Q: What does WC give for hexagonal AlIn₂P₃ [#182] (remark: doubtful: it includes the strain energy of another functional's geometry)?
A: The ΔE_mix vs. P63/mmc AlP and P63/mmc InP is 68.60 meV per atom.